[HSE06] W3MoC4, (100) film, about 7 Å thick ({11-20} on the underlying hexagonal axes), with V for the outermost Mo: workfunction = 4.51 eV
[MS-PBEl] Sc5Fe (C2/m): density of states within about 0.2 eV of the Fermi energy = 1.052 states/eV per atom
[PBEsol] Pt2AgS4 (I4_1/amd): density of states within about 0.4 eV of the Fermi energy = 0.512 states/eV per atom
[HSE06] PtSe2, Cl substituting for Se in a sheet, 4.17% Cl (remark: doubtful): workfunction = 4.42 eV
[HISS] Au8Sn2SiGeSb4 (C2/m) (remark: doubtful: the cell and its end members may not have kept one structure): E_mix (ref. Au4SnGeSb2 and Au4SnSiSb2, both Imma) = 0.772 meV/atom
[rVV10] ZrSeTe (Cm): density of states within about 0.4 eV of the Fermi energy = 0.275 states/eV per atom
[r2SCAN] Ta3Nb5P8 (Cm), substitutional Bi on the P site (site 4 of 8), 1-in-16 replacement: lattice constant a = 15.32 Å, lattice parameter b = 3.355 Å, unit-cell edge length c = 11.98 Å, average distance from the impurity site to the 6 nearest atoms = 2.719 Å, atomic volume change ΔΩ/Ω0 = 2.636 %
[PBEsol] SrPd2Sb2(100) slab (P4/nmm), film thickness 11.6 Å: specific surface energy = 0.79 J m⁻²
[HSE06] VGe2O6(001) slab (C2/c), film thickness 7.8 Å: largest on-site spin moment = 1.635 μB
[HSE06] SrCuAs (I4_1md), substitutional La on the Sr site, 1-in-10 replacement: calculated max. energy gap near EF = 0.543 eV, calculated highest occupied to lowest unoccupied eigenvalue gap = 0.000 eV
[r2SCAN] ScAl2B3N6 (Cm), Ge substituting for Al (site 2 of 2), 1 in 6: total spin magnetic moment of the cell = 1 μB, largest on-site spin moment = 0.187 μB
[HSE06] Ta2Nb5 (I4/mmm), neutral Ta monovacancy, Nb-rich environment, 35 atoms per supercell (remark: doubtful: it includes the strain energy of another functional's geometry): E_f = 3.08 eV
[PBEsol] Pd4NiCu3 (P4/mmm), Li substituting for Cu (site 2 of 3), 1 in 12: substitution energy = -0.66 eV
[HISS] Zr2Ge (P31m), neutral Zr monovacancy (11-fold site), 27-atom supercell: density of states within about 0.4 eV of the Fermi energy = 0.530 states/eV per atom
[EV93] HfSSe, neutral Se-on-Hf antisite (next to 2 S and 4 Se) in a sheet, 36-atom supercell: CBM depth below vacuum = 4.44 eV
[HSE06] ZrRuPdGa (I-4m2), neutral Ru-on-Ga antisite, 32-atom supercell, referenced to the pure elements (remark: doubtful: it includes the strain energy of another functional's geometry): E_f = 1.97 eV
[TASK] stannic oxide(001) slab (Pnma), film thickness 11.3 Å: CBM depth below vacuum = 5.65 eV [expt.: SnO2 (P42/mnm): electron affinity = 4.8 eV]
[PBEsol] ceria (CeO2) (Fm-3m), Ge substituting for O, 6.25% Ge: average distance from the impurity site to the 4 nearest atoms = 2.424 Å, atomic volume change ΔΩ/Ω0 = 7.048 %
[r2SCAN] Ta2NbCo9(0001) slab (R-3m), film thickness 6.2 Å: magnetic moment per atom = 0.65 Bohr magnetons per atom
[r2SCAN] Sc3ZnGa3Ge2 (P-62m), (10-10) surface, 11.8 Å film: workfunction = 3.40 eV
[r2SCAN+D3(BJ)] HfTaV2S8 (P2/m), free-standing 2D crystal, 2 ML: density of states within about 0.2 eV of the Fermi energy = 0.348 states/eV per atom, spin polarization P close to the Fermi level = 84.16 %, largest on-site spin moment = 1.446 μB
[r2SCAN] In8PAs6Sb (Cm), substitutional Pb on the In site (site 8 of 8), 1-in-16 replacement: calculated highest occupied to lowest unoccupied eigenvalue gap = 0.000 eV
[TM] TaIr2Ga (P4/mmm): density of states within about 0.4 eV of the Fermi energy = 0.418 states/eV per atom
[r2SCAN] Zr2IrP (P21/m), (001) surface, 21.2 Å film: ⟨dNN⟩ = 2.590 Å, film thickness (nucleus to nucleus) = 19.91 Å, minimum distance between any two atoms = 2.480 Å
[GAM] AuSnInSe3(110) slab (Cmcm), film thickness 11.5 Å: ionisation energy = 5.20 eV
[BEEF-vdW] Ni3Cu4(100) slab (C2/m), film thickness 4.1 Å: workfunction = 4.83 eV
[DD-RSH-CAM] aluminum monoxycarbide (P-4m2), neutral C monovacancy, 32-atom supercell (remark: doubtful): calculated max. energy gap near EF = 0.893 eV
[LDA] MoSn2O6 (P4_2/mnm): magnetic moment per atom = 0.12 Bohr magnetons per atom
[HSE06] TiIrGe (Pnma), neutral Ge monovacancy, 24-atom supercell, referenced to the pure elements (remark: doubtful: it includes the strain energy of another functional's geometry): E_f = 2.22 eV
[PBEsol] Fe4PtPd (F-43m), Mn substituting for Fe, 1 in 16: density of states within about 0.4 eV of the Fermi energy = 0.904 states/eV per atom, spin polarization P close to the Fermi level = -0.94 %, total spin magnetic moment of the cell = 38.72 μB, largest on-site spin moment = 2.376 μB
[HSE06] RbGeVCl6 (P312): calculated highest occupied to lowest unoccupied eigenvalue gap = 2.125 eV, largest on-site spin moment = 1.844 μB
[PET-OMAD-S (machine-learned potential)] K2AgVS4 (C2/c), neutral K-on-Ag antisite, 32-atom supercell, referenced to the pure elements: E_f = -0.84 eV